{"compound": "CuMn2O6W", "space_group": "P1, No. 1", "method": "r2SCAN+U", "volume [Å³/atom]": 11}
{"compound": "CaIrAs", "space_group": "P213", "method": "r2SCAN+rVV10", "volume [Å³/atom]": 21}
{"compound": "FS4Ti3", "space_group": "P1, No. 1", "method": "r2SCAN+rVV10", "volume [Å³/atom]": 17}
{"compound": "GaNiS4Sb", "space_group": "Pm, No. 6", "method": "r2SCAN+rVV10", "volume [Å³/atom]": 21}
{"compound": "Fe2LiNbP2", "space_group": "P4mm, No. 99", "method": "r2SCAN", "volume [Å³/atom]": 13}
{"compound": "O6SSr3", "space_group": "P-1, No. 2", "method": "r2SCAN", "volume [Å³/atom]": 16}
{"compound": "Y9C", "space_group": "R-3m", "method": "r2SCAN", "volume [Å³/atom]": 31}
{"compound": "Y2Sc2ZrP3", "space_group": "P212121", "method": "r2SCAN+rVV10", "volume [Å³/atom]": 20}